AK13 gives CdInGaSe2Te2 (space group C2) (at 4 GPa) a mean electronic relative permittivity of 6.905 and a long-wavelength refractive index (mean over directions) of 2.628.

r²SCAN+D3(BJ) predicts that BaTa2O6 (space group C2/m) has a mean electronic relative permittivity of 3.668 and a long-wavelength refractive index (mean over directions) of 1.915.

DFT-PBEsol predicts that Mg2Cd3SSe4 (space group R3m) (+1.5% biaxial (0001) strain at constant perpendicular cell length) (remark: doubtful) has a mean electronic relative permittivity of 6.289 and a long-wavelength refractive index (mean over directions) of 2.508.

DFT-PBEsol predicts that KLuTe2 (space group R-3m) has a mean electronic relative permittivity of 7.016 and a long-wavelength refractive index (mean over directions) of 2.649.

DFT-PBEsol gives Na2InGaH4 (space group Amm2) (+0.8% uniaxial strain along [001]) (remark: doubtful) a mean electronic relative permittivity of 7.432 and a long-wavelength refractive index (mean over directions) of 2.726.

DFT-PBEsol gives Rb2TlInO4 (space group P2/m) a mean electronic relative permittivity of 4.672 and a long-wavelength refractive index (mean over directions) of 2.162.

DFT-PBEsol gives Fr3HCl2 (space group P-3m1) a mean electronic relative permittivity of 2.863, a long-wavelength refractive index (mean over directions) of 1.692 and a birefringence (extraordinary less ordinary index) of 0.000.

DFT (LDA) predicts that Mg4SiGeO8 (space group F-43m) has a mean electronic relative permittivity of 3.182, a long-wavelength refractive index (mean over directions) of 1.784 and a birefringence (extraordinary less ordinary index) of 0.000.

DFT (LDA) predicts that BiGaO3 (space group Cm) (at 6 GPa) has a mean electronic relative permittivity of 5.756 and a long-wavelength refractive index (mean over directions) of 2.399.

DFT (r2SCAN) predicts that Cu2ZnZrSe4 (space group I-42m) (+4.5% shear strain between [001] and [100]) (remark: doubtful) has a mean electronic relative permittivity of 9.002 and a long-wavelength refractive index (mean over directions) of 3.000.

DFT (r2SCAN) predicts that ordered CsBr0.75I0.25 (space group Cmmm) has a mean electronic relative permittivity of 2.495 and a long-wavelength refractive index (mean over directions) of 1.580.

DFT (r2SCAN) predicts that Al2S2Te (space group I41md) has a mean electronic relative permittivity of 5.061, a long-wavelength refractive index (mean over directions) of 2.250 and a birefringence (extraordinary less ordinary index) of -0.056.

DFT (r2SCAN) predicts that ordered Mg0.75Cd0.25S (space group P-43m) has a mean electronic relative permittivity of 4.132, a long-wavelength refractive index (mean over directions) of 2.033 and a birefringence (extraordinary less ordinary index) of 0.000.

DFT-PBEsol predicts that Fr2Cs2CuBr3 (space group Cmmm) has a mean electronic relative permittivity of 3.185 and a long-wavelength refractive index (mean over directions) of 1.785.

DFT (r2SCAN) predicts that SbNbO4 (space group P21/c) has a mean electronic relative permittivity of 5.220 and a long-wavelength refractive index (mean over directions) of 2.285. As measured, SbNbO4 (stibiocolumbite, Pna21) has a refractive index of 2.3977 (at 589 nm, least principal value, natural mineral, may contain Ta).

GAM predicts that Ba2GaO3Br (space group P4/nmm) has a mean electronic relative permittivity of 4.144, a long-wavelength refractive index (mean over directions) of 2.036 and a birefringence (extraordinary less ordinary index) of -0.081.